Computed values

Calculations on a neutral hafnium antisite on the rhodium site in HfZr₂Rh₂NiAl₃ [Cm] (27-atom cell) with hybrid DFT (HSE06) yield a density of states within about 0.4 eV of the Fermi level of 0.407 states/eV per atom.